| Crystal | Case | Method | Remark | Result |
|---|---|---|---|---|
| Si$_3$N$_4$ (amorphous, rearranged, with NH$_2$ and NH) | one impact of a neutral 5 eV Cl atom, projectile launched perpendicular to the surface, aimed to miss nitrogen 4.2 Å deep by 1.12 Å and silicon 5.2 Å deep by 0.41 Å, 0 K substrate, depths taken from the highest host atom, negative above it | r2SCAN molecular dynamics | one trajectory, not a mean; a learned potential made the glass | instantaneous depth of the bombarding particle 74.8 fs into the trajectory 2.80 Å; instantaneous depth of the bombarding particle 85.3 fs into the trajectory 3.13 Å; instantaneous depth of the bombarding particle 131.8 fs into the trajectory 3.05 Å; instantaneous depth of the bombarding particle 182.8 fs into the trajectory 1.96 Å; instantaneous depth of the bombarding particle 253.3 fs into the trajectory 0.31 Å; instantaneous depth of the bombarding particle 310.3 fs into the trajectory -0.72 Å |
| a-SiO$_2$ surface at a free OH coverage of 1.4 per nm² | one impact of a neutral 50 eV Ar atom, incident along the normal, aimed at a point 0.1 Å from the highest Si atom, on a line that passes 1.28 Å from O at the top and 1.96 Å from H 0.1 Å above the top, slab at 0 K, at the moment of the greatest force on the projectile | r2SCAN molecular dynamics | the slab is thin for this impact; one trajectory, not a mean; a learned potential made the glass | signed depth of the projectile from the uppermost host atom (positive downward) -0.27 Å |
| Si0.5Ge0.5(100)-(2×1), with one Cl on each dimer atom | one impact of a neutral 35 eV Ar atom, incident along the normal, aimed at a point 0.1 Å from the middle of the widest gap between the top atoms, on a line that passes 1.85 Å from Ge 1.2 Å below the top and 0.23 Å from Ge 2.5 Å below the top, slab at 0 K, at the moment of the greatest force on the projectile | r2SCAN molecular dynamics | the slab is thin for this impact; one trajectory, not a mean | signed depth of the projectile from the uppermost host atom (positive downward) 1.22 Å |
| half-monolayer O on Mo(110), (2×1) structure with O in threefold-coordinated hollow sites | one impact of a neutral 50 eV Ar atom, incident at 55° from the normal, on a line that passes 1.28 Å from O 1.1 Å above the top and 1.56 Å from Mo at the top, slab at 0 K, depths below the host's highest atom, negative above it | r2SCAN molecular dynamics | one trajectory, not a mean | instantaneous depth of the bombarding particle 0.8 fs into the trajectory -4.12 Å; instantaneous depth of the bombarding particle 5 fs into the trajectory -3.74 Å; instantaneous depth of the bombarding particle 9.2 fs into the trajectory -3.37 Å; instantaneous depth of the bombarding particle 13.4 fs into the trajectory -3.00 Å; instantaneous depth of the bombarding particle 17.7 fs into the trajectory -2.66 Å; instantaneous depth of the bombarding particle 22.1 fs into the trajectory -2.38 Å |
| pristine TiN(100) | one impact of a neutral 35 eV Ar atom, normal-incidence trajectory aimed 0.1 Å off the highest atom (N), 0.10 Å from N at the top and 0.10 Å from Ti at depth 2.2 Å below the top, slab at 0 K, depths from the highest host atom, positive downward | r2SCAN molecular dynamics | one trajectory, not a mean | instantaneous depth of the bombarding particle 1 fs into the trajectory -3.57 Å; instantaneous depth of the bombarding particle 6 fs into the trajectory -2.92 Å; instantaneous depth of the bombarding particle 11 fs into the trajectory -2.27 Å; instantaneous depth of the bombarding particle 16.3 fs into the trajectory -1.63 Å; instantaneous depth of the bombarding particle 22.6 fs into the trajectory -1.00 Å; instantaneous depth of the bombarding particle 25.4 fs into the trajectory -0.78 Å |
| bare Si(100) p(2x2) slab with tilted dimers | one impact of a neutral 25 eV Ar atom, angle of incidence 75° (normal = 0°), 0.90 Å from Si at the top and 1.96 Å from Si 0.7 Å below the top, 0 K, depth below the topmost host atom, negative for positions above it | r2SCAN molecular dynamics | one trajectory, not a mean | instantaneous depth of the bombarding particle 152.1 fs into the trajectory -3.18 Å |